Simulation summary

Y2Pd2Au (P4/mbm) by r2SCAN → smallest palladium–palladium separation d_min 2.75 angstrom, closest Y–Pd contact distance 2.79 angstrom, closest Pd–Au contact distance 2.97 angstrom
BaZr2N3 (Immm) by r2SCAN → closest Zr–N contact distance 2.10 angstrom, closest Ba–N contact distance 2.93 angstrom
Ba3MgO (Pm-3m) by r²SCAN+rVV10 → closest Ba–O contact distance 2.78 angstrom, closest Ba–Mg contact distance 3.94 angstrom
IrP2 (P2_1/c) by r2SCAN → smallest phosphorus–phosphorus separation d_min 2.22 angstrom, closest Ir–P contact distance 2.33 angstrom
CaRhPdGa2 (I-4m2) by r2SCAN → closest Pd–Ga contact distance 2.47 angstrom, closest Rh–Ga contact distance 2.47 angstrom, closest Ca–Ga contact distance 3.23 angstrom
CsCoC4O4 (I-4) by r2SCAN → closest C–O contact distance 1.16 angstrom, closest Co–C contact distance 1.74 angstrom, closest Cs–O contact distance 3.16 angstrom
FrUBr6 (R-3m) by r²SCAN+U → closest U–Br contact distance 2.69 angstrom, closest Fr–Br contact distance 4.24 angstrom
Ca5Pd (Pnma) by r2SCAN → closest Ca–Pd contact distance 2.90 angstrom
KFeF4 (Pnma) by r²SCAN+U → closest Fe–F contact distance 1.88 angstrom, closest K–F contact distance 2.64 angstrom
ZrAgAu (P-6m2) by r2SCAN → closest Ag–Au contact distance 2.73 angstrom, smallest zirconium–zirconium separation d_min 2.87 angstrom
CeMnSbO (P4/nmm) by r2SCAN → closest Ce–O contact distance 2.38 angstrom, closest Mn–Sb contact distance 2.73 angstrom
Li8Nd7Ge10 (Cmmm) by r2SCAN → smallest germanium–germanium separation d_min 2.49 angstrom, closest Li–Ge contact distance 2.59 angstrom, smallest lithium–lithium separation d_min 2.59 angstrom, closest Nd–Ge contact distance 3.11 angstrom, closest Li–Nd contact distance 3.13 angstrom
Ca2ScPt4Si3 (P-4m2) by r2SCAN → closest Pt–Si contact distance 2.36 angstrom, closest Sc–Pt contact distance 2.62 angstrom, closest Ca–Pt contact distance 3.18 angstrom
C4H12N12Na2O6 (C2/m) by r²SCAN+rVV10 → closest O–H contact distance 0.97 angstrom, smallest nitrogen–nitrogen separation d_min 1.30 angstrom, closest C–N contact distance 1.34 angstrom, closest Na–O contact distance 2.36 angstrom
RbFePuS3 (P2_1/m) by r²SCAN+rVV10 → closest Fe–S contact distance 2.28 angstrom, closest Pu–S contact distance 2.75 angstrom, closest Rb–S contact distance 3.32 angstrom
Na3CmCl6 (R3) by r²SCAN+rVV10 → Cm–Cl nearest-neighbor distance 2.70 angstrom, closest Na–Cl contact distance 2.73 angstrom
HfFe6Si6 (P6/mmm) by r2SCAN → closest Fe–Si contact distance 2.41 angstrom, smallest silicon–silicon separation d_min 2.41 angstrom, closest Hf–Si contact distance 2.71 angstrom
Mn4O7F (P21) by r²SCAN+U → closest Mn–O contact distance 1.84 angstrom, closest Mn–F contact distance 1.98 angstrom
Ba6Sn2OS (Fm-3m) by r²SCAN+rVV10 → closest Ba–O contact distance 2.70 angstrom, closest Ba–S contact distance 2.98 angstrom, closest Ba–Sn contact distance 4.02 angstrom
PuSnO (P4/nmm) by r2SCAN → closest Pu–O contact distance 2.32 angstrom, smallest tin–tin separation d_min 3.07 angstrom
NaTlTeBr6 (P-31c) by r²SCAN+rVV10 → closest Te–Br contact distance 2.72 angstrom, closest Na–Br contact distance 2.93 angstrom, closest Tl–Br contact distance 3.23 angstrom
La2Ni3IrP4 (P-4m2) by r2SCAN → closest Ni–P contact distance 2.29 angstrom, closest Ir–P contact distance 2.42 angstrom, closest La–P contact distance 3.06 angstrom
FrTlCuF6 (Imma) by r2SCAN → closest Cu–F contact distance 1.87 angstrom, closest Tl–F contact distance 2.15 angstrom, closest Fr–F contact distance 3.28 angstrom
Ti5AgZn6 (Immm) by r2SCAN → closest Ti–Zn contact distance 2.71 angstrom, closest Ag–Zn contact distance 2.72 angstrom